Calculated properties

Task: estimate the optB88-vdW//rev-vdW-DF2 result for the elementary step CH2CHCHCH* + * → CHCHCHCH* + H* on Ru(0001) (remark: the same calculation in rev-vdW-DF2 missed its lab check).
Answer: Ea from the adsorbed reactant 0.48 eV

Task: estimate the optB88-vdW//rev-vdW-DF2 result for the reaction Ir(Me-amd)(CO)2* → Ir(Me-amd)(CO)* + CO* on Ir(111) (Me-amd: N,N'-dimethylacetamidinate) (remark: the same calculation in rev-vdW-DF2 missed its lab check).
Answer: Ea from the adsorbed reactant 0.14 eV and apparent activation barrier, referenced to the gas-phase reactant -3.21 eV

Q: What does optB88-vdW//rev-vdW-DF2 give for the elementary step CNH* + * → CN* + H* on Mo(321) (remark: the same calculation in rev-vdW-DF2 missed its lab check)?
A: The Ea from the adsorbed reactant is 1.10 eV.

Q: What does RPBE//rev-vdW-DF2 give for the reaction CH3NHCH2CH2* → CH3NHCH2CH* + H* on Ni(111)?
A: The Ea from the adsorbed reactant is 0.66 eV.

Q: What does optB88-vdW//rev-vdW-DF2 give for NH2 dissociation to NH + H on Rh(111) with 7.9 preadsorbed NH per nm² (1.01 nm² cell) (remark: the same calculation in rev-vdW-DF2 missed its lab check on clean surfaces' barriers; the layer rearranges into a higher form than its reference, and a lower one may exist; the barrier may be too high, as the path starts above the reactants' lowest state)?
A: The Ea from the adsorbed reactant is 1.53 eV.

Q: What does optB88-vdW//rev-vdW-DF2 give for CH3NH* → CH3* + NH* on Al-terminated θ-CuAl2(001) (remark: the same calculation in rev-vdW-DF2 missed its lab check)?
A: The Ea from the adsorbed reactant is 1.76 eV.

Task: estimate the r2SCAN+rVV10//rev-vdW-DF2 result for Ti(CH3)Cl3* → TiCl3* + CH3* on N/Ti-terminated TiN(100) (remark: the same calculation in rev-vdW-DF2 missed its lab check).
Answer: Ea from the adsorbed reactant 1.65 eV and apparent activation barrier, referenced to the gas-phase reactant -2.28 eV

Q: What does optB88-vdW//rev-vdW-DF2 give for SiF3CH3* → SiF2CH3* + F* on Ni/Si-terminated NiSi(111) (remark: the same calculation in rev-vdW-DF2 missed its lab check)?
A: The Ea from the adsorbed reactant is 0.89 eV and the apparent activation barrier, referenced to the gas-phase reactant is 0.49 eV.

Q: What does optB88-vdW//rev-vdW-DF2 give for H transfer from adsorbed SiH2I to the Mo/Si-terminated tetragonal MoSi2(110) surface to give SiHI* and H* (remark: the same calculation in rev-vdW-DF2 missed its lab check)?
A: The Ea from the adsorbed reactant is 0.32 eV.

Q: What does rev-vdW-DF2 give for the elementary step Al(C2H5)3I* → Al(C2H5)3* + I* on the Al-terminated (110) surface of γ-TiAl (remark: this method missed its lab check; only an estimate, as no saddle converged; further bonds break past the saddle)?
A: The Ea from the adsorbed reactant is 0.33 eV.

Task: estimate the optB88-vdW//rev-vdW-DF2 result for the elementary step CH3CC* + * → CH2CC* + H* on RuAl(100) with Al termination (remark: the same calculation in rev-vdW-DF2 missed its lab check).
Answer: Ea from the adsorbed reactant 1.53 eV

Q: What does optB88-vdW//rev-vdW-DF2 give for the reaction CHOH* → HCO* + H* on Pt(111) (remark: the same calculation in rev-vdW-DF2 missed its lab check)?
A: The Ea from the adsorbed reactant is 0.28 eV.

Task: estimate the rev-vdW-DF2 result for the reaction Ni(tmeda)Cl* → NiCl* + tmeda* on Ni-terminated δ-Ni2Si(100) (axes b < a < c) (tmeda: tetramethylethylenediamine) (remark: this method missed its lab check; the barrier may be far too high, as the path may not begin at the reactant's lowest pose).
Answer: Ea from the adsorbed reactant 0.51 eV

Task: estimate the optB88-vdW//rev-vdW-DF2 result for the decomposition of adsorbed CH3OH to adsorbed CH2OH and adsorbed H on the nitrogen-terminated (10-11) face of ε-TaN (remark: the same calculation in rev-vdW-DF2 missed its lab check).
Answer: Ea from the adsorbed reactant 0.88 eV and apparent activation barrier, referenced to the gas-phase reactant -0.66 eV

Q: What does rev-vdW-DF2 give for the formation of BHN(C(CH3)(NCH(CH3)2))(CH(CH3)2)* and H* from BH2N(C(CH3)(NCH(CH3)2))(CH(CH3)2)* on the (0001) surface of cobalt (remark: this method missed its lab check)?
A: The Ea from the adsorbed reactant is 0.40 eV and the apparent activation barrier, referenced to the gas-phase reactant is -1.89 eV.

Q: What does RPBE//rev-vdW-DF2 give for the reaction Ni(dmap)* → Ni(CH3N(CH3)CH2C(CH3)O)* + H* on Al/Ni-terminated NiAl(110) (dmap: 1-dimethylamino-2-propoxide) (remark: the barrier may be too low, as DFT didn't follow the whole path)?
A: The Ea from the adsorbed reactant is 1.16 eV.

Q: What does rev-vdW-DF2 give for SiCl3CH2CHCH2* dissociation to SiCl2CH2CHCH2* + Cl* on Si-terminated IrSi(011) (cell axes ordered b < a < c) (remark: this method missed its lab check)?
A: The Ea from the adsorbed reactant is 0.81 eV and the apparent activation barrier, referenced to the gas-phase reactant is -0.50 eV.

Task: estimate the r2SCAN+rVV10//rev-vdW-DF2 result for the reaction tmm* → CH2CCH2* + CH2* on Cu(111) (tmm: trimethylenemethane) (remark: the same calculation in rev-vdW-DF2 missed its lab check; the saddle has no imaginary mode on a rigid slab).
Answer: Ea from the adsorbed reactant 1.95 eV

Task: estimate the optB88-vdW//rev-vdW-DF2 result for the TiSi(210) surface reaction C2H5* → C2H4* + H* (Si-terminated slab, cell edges b < c < a) (remark: the same calculation in rev-vdW-DF2 missed its lab check).
Answer: Ea from the adsorbed reactant 0.65 eV

Task: estimate the optB88-vdW//rev-vdW-DF2 result for the surface reaction Ti(CH3CH(CH2)CH3)Cl3(ads) → Ti(CH3C(CH2)CH3)Cl3(ads) + H(ads) on Al-terminated Al3Ti(110) (remark: the same calculation in rev-vdW-DF2 missed its lab check; further bonds break past the saddle).
Answer: Ea from the adsorbed reactant 0.74 eV

Q: What does r2SCAN+rVV10//rev-vdW-DF2 give for the reaction C2H2* → 2 CH* on Al/Sc-terminated Al3Sc(111) (remark: the same calculation in rev-vdW-DF2 missed its lab check)?
A: The Ea from the adsorbed reactant is 1.05 eV and the apparent activation barrier, referenced to the gas-phase reactant is -1.47 eV.

Task: estimate the RPBE//rev-vdW-DF2 result for CH3C(C)CH2* dissociation to CH3CC* + CH2* on Al3Ta(110)-Al.
Answer: Ea from the adsorbed reactant 1.12 eV

Task: estimate the RPBE//rev-vdW-DF2 result for the reaction HCN* → CH* + N* on Si-terminated CoSi2(111).
Answer: Ea from the adsorbed reactant 1.98 eV and apparent activation barrier, referenced to the gas-phase reactant 1.27 eV

Q: What does optB88-vdW//rev-vdW-DF2 give for the elementary step SiH2I* + * → SiHI* + H* on TaSi2(10-12) with Si termination (remark: the same calculation in rev-vdW-DF2 missed its lab check)?
A: The Ea from the adsorbed reactant is 0.24 eV.

Q: What does r2SCAN+rVV10//rev-vdW-DF2 give for SiH2F2* → SiH2F* + F* on Co/Si-terminated CoSi(100) (remark: the same calculation in rev-vdW-DF2 missed its lab check; it probably has a faster way to split; the slab's lower magnetic state isn't used)?
A: The Ea from the adsorbed reactant is 0.44 eV and the apparent activation barrier, referenced to the gas-phase reactant is -1.01 eV.

Task: estimate the RPBE//rev-vdW-DF2 result for the reaction WO3* → WO2* + O* on W(110).
Answer: Ea from the adsorbed reactant 0.95 eV and apparent activation barrier, referenced to the gas-phase reactant -3.89 eV

Q: What does RPBE//rev-vdW-DF2 give for the elementary step SiH3CH3* + * → SiH2CH3* + H* on NiSi2(111) with Si termination (remark: the reactant is unbound in this method, so this means little)?
A: The Ea from the adsorbed reactant is 0.88 eV.

Task: estimate the r2SCAN+rVV10//rev-vdW-DF2 result for the formation of B* and O* from BO* on the Si-terminated PtSi(011) slab (bulk lattice parameters b < a < c) (remark: the same calculation in rev-vdW-DF2 missed its lab check).
Answer: Ea from the adsorbed reactant 2.69 eV

Task: estimate the rev-vdW-DF2 result for the reaction C2H2* → 2 CH* on Ru/Si-terminated CsCl-type RuSi(110) (remark: this method missed its lab check).
Answer: Ea from the adsorbed reactant 1.19 eV and apparent activation barrier, referenced to the gas-phase reactant -0.68 eV

Task: estimate the optB88-vdW//rev-vdW-DF2 result for the splitting of SiBrN(CH3)2* into N(CH3)2* and SiBr* on the tetragonal WSi2(112) surface with silicon as the outermost layer (remark: the same calculation in rev-vdW-DF2 missed its lab check).
Answer: Ea from the adsorbed reactant 0.15 eV

Q: What does r2SCAN+rVV10//rev-vdW-DF2 give for CHNH* → CNH* + H* on Al/Rh-terminated RhAl(110) (remark: the same calculation in rev-vdW-DF2 missed its lab check)?
A: The Ea from the adsorbed reactant is 1.25 eV.